Simulation summary

orthorhombic calcium zirconate, K incorporated on the Zr sublattice, 1 out of 8 by DFT-HSE06 → substitution energy 14.1 eV
LaIr₃Ni₂ (space group P6/mmm, hexagonal), Pd incorporated on the Ni sublattice, 1 out of 12 by DFT-PBEsol → density of states within about 0.4 eV of the Fermi level 0.920 states/eV per atom
YGaI₄ (space group C2/m, monoclinic), sheet, number of layers: 1 by HISS → theoretical smallest direct gap 2.437 eV, hole mass (harmonic mean over directions) 0.627 m_e
BaSrSi (space group Pnma) by DFT-PBEsol → formation energy -0.4 eV per atom